## MoReS4 (P-3m1), under 1.5 GPa
r²SCAN results
density of states within about 0.4 eV of the Fermi level: 0.516 states/eV per atom

## CdSnGe2P3As (P1)
WC results
remark: doubtful: it includes the strain energy of another functional's geometry
energy of formation: 0.0 eV/atom

## NbCr3C4 (Pm-3m)
PBEsol results
energy of formation: 0.0 eV/atom

## C15 HfW2 (Fd-3m)
PBEsol results
lowest optical phonon at the zone centre (negative if imaginary): 131.6 cm⁻¹